{"compound": "wurtzite GaN with Lu on 33.3% of the cation sites", "system": "(0001) film at -3% biaxial strain, one quasi-random Ga32Lu16N48 cell", "method": "r2SCAN+rVV10", "mean atomic charge of Ga from Bader analysis [e]": 1.64, "mean atomic charge of Lu from Bader analysis [e]": 1.92, "mean atomic charge of N from Bader analysis [e]": -1.73}
{"compound": "sphalerite-type Ga0.75Sc0.25N in which compensating vacancies account for 2.08% of the cation positions and 2.08% of the N positions", "system": "unstressed, disorder represented by a single Ga35Sc12N47 quasirandom cell", "method": "r2SCAN+rVV10", "mean atomic charge of Ga from Bader analysis [e]": 1.62, "mean atomic charge of Sc from Bader analysis [e]": 1.88, "mean atomic charge of N from Bader analysis [e]": -1.68}
{"compound": "sphalerite-type GaN with Ca and Si occupying 16.7% and 16.7% of the cation sublattice, respectively", "system": "unstressed, disorder represented by a single Ga32Ca8Si8N48 quasirandom cell", "method": "r2SCAN+rVV10", "mean atomic charge of Ga from Bader analysis [e]": 1.63, "mean atomic charge of Si from Bader analysis [e]": 3.12, "mean atomic charge of Ca from Bader analysis [e]": 1.44, "mean atomic charge of N from Bader analysis [e]": -1.84}
{"compound": "wurtzite GaN co-doped with Li (8.33% of cation sites) and P (8.33% of cation sites)", "system": "unstressed, disorder represented by a single Ga40Li4P4N48 quasirandom cell", "method": "r2SCAN+rVV10", "mean atomic charge of Ga from Bader analysis [e]": 1.66, "mean atomic charge of Li from Bader analysis [e]": 0.87, "mean atomic charge of P from Bader analysis [e]": 3.42, "mean atomic charge of N from Bader analysis [e]": -1.74}
{"compound": "calcium and titanium co-doped GaN, hexagonal BN-like polymorph with planarity enforced, 8.33% and 8.33% of cation sites respectively", "system": "unstressed, disorder represented by a single Ga40Ca4Ti4N48 quasirandom cell", "method": "r2SCAN+rVV10", "mean atomic charge of Ga from Bader analysis [e]": 1.68, "mean atomic charge of Ca from Bader analysis [e]": 1.42, "mean atomic charge of Ti from Bader analysis [e]": 2.07, "mean atomic charge of N from Bader analysis [e]": -1.69}
{"compound": "rocksalt-structured GaN with substitutional Y at a cation fraction of 4.17%", "system": "unstressed, disorder represented by a single Ga46Y2N48 quasirandom cell", "method": "r2SCAN+rVV10", "mean atomic charge of Ga from Bader analysis [e]": 1.74, "mean atomic charge of Y from Bader analysis [e]": 2.03, "mean atomic charge of N from Bader analysis [e]": -1.76}
{"compound": "wurtzite GaN with substitutional Zn (4.17% of cations) and substitutional O (4.17% of anions)", "system": "unstressed, disorder represented by a single Ga46Zn2N46O2 quasirandom cell", "method": "r2SCAN+rVV10", "mean atomic charge of Ga from Bader analysis [e]": 1.67, "mean atomic charge of Zn from Bader analysis [e]": 1.14, "mean atomic charge of N from Bader analysis [e]": -1.67, "mean atomic charge of O from Bader analysis [e]": -1.34}
{"compound": "GaN:Y (16.7 cat%), layered hexagonal structure with the layers fixed flat", "system": "lattice-matched in plane to wurtzite (0001), biaxially strained by +2%, one SQS supercell (Ga40Y8N48)", "method": "r2SCAN+rVV10", "mean atomic charge of Ga from Bader analysis [e]": 1.66, "mean atomic charge of Y from Bader analysis [e]": 1.99, "mean atomic charge of N from Bader analysis [e]": -1.72}